At the r²SCAN+rVV10 level, an isolated Ni adatom on strained Cu(111) (in-plane ε_xx = ε_yy = −1.5%) (remark: functionals disagree on its spin) shows a shortest distance to an Cu atom at the most stable adsorption site of 2.34 Å, an adatom z coordinate at its ground-state site, with the clean surface's topmost atom at z = 0 of 1.81 Å, a Bader charge in the ground-state adsorption site of 0.12 e, an adatom local spin magnetic moment, magnitude, by Hirshfeld analysis at the energetically most favourable site of 1.06 Bohr magnetons and an energy of the hcp hollow relative to the fcc hollow of 0.013 eV.